We ran r²SCAN+rVV10 on InSb3O6 (C2) and found that its magnetic moment per atom is 0.00 μ_B/atom.
We ran r2SCAN on a (130)-oriented YZr4N6 surface (Cmcm) and found that its surface energy per unit area is 1.56 J/m2.
When YAuO2 (R-3m) is calculated with r2SCAN, the shear modulus G is 28 GPa and the tensile modulus is 79 GPa.
When Ba2Ir3O9 (I23) is calculated with r2SCAN, the maximum magnetic moment on an individual atom is 0.42 μB, the volume magnetization μ0M is 0.00 T, the absolute value of the spin polarization at EF is 0.00 % and the energy of the lowest non-ferromagnetic order relative to the ferromagnetic state is -9 meV per magnetic atom.
We ran r²SCAN+rVV10 on La4PtSe3 (Cmmm) and found that its average volume per atom is 28.3 Å³/atom.
When Ca5Fe2N4 (P4/ncc) is calculated with r2SCAN, the D_calc is 3.06 g/cm³, the decomposition energy (negative if stable) is 44 meV/atom and the energy of cohesion is 4.35 eV per atom.
When OsN3F2 (P-1) is calculated with r²SCAN+rVV10, the shear modulus G is 11 GPa and the tensile modulus is 28 GPa.
We ran Boltzmann equation in r²SCAN+U on Sr2CuTeO6 (I4/m) (temperature: 300) and found that its mean relative phonon linewidth at 300 K (r2SCAN+U) is 4.0 % and its coherence fraction κC/κL at 300 K (r2SCAN+U, BTE) is 12.70 %.
When CrPd2 (Immm) is calculated with r2SCAN, the compression modulus is 158 GPa.
When a (10-11)-oriented BPH6 surface (R3) is calculated with r²SCAN+rVV10 (remark: may be polar), the surface energy per unit area is 0.38 J/m2.
When BeZn8As6 (Cmm2) (temperature: 300) is calculated with Boltzmann equation in the hybrid HSE06, the orientationally averaged κph at T = 300 K from the BTE with HSE06 force constants is 1.61 W/m·K, the mean relative phonon linewidth at 300 K (HSE06) is 5.2 % and the fraction of the lattice thermal conductivity due to wave-like tunneling at 300 K with the HSE06 hybrid functional is 23 %.
We ran r2SCAN on Co3AlO6 (Pc) and found that its average volume per atom is 8.5 Å³/atom.
When weberite-type calcium pyroantimonate is calculated with HSE06, the E_f is -2.18 eV per atom.
We ran r²SCAN+rVV10, from the Fermi surface on Ba2CdTaO6 (Fm-3m) and found that its average unscreened plasma frequency is 3.03 eV.
We ran r2SCAN on Mg2ZnGa4 (I4/mmm) and found that its average volume per atom is 18.3 Å³/atom.
We ran r²SCAN+rVV10 on SnGeTe2 (Cm) and found that its average volume per atom is 29.5 Å³/atom.